Simulation summary

Y5Ru2O12 (C2/m)
functional: DFT (r2SCAN)
volume: 13 Å³/atom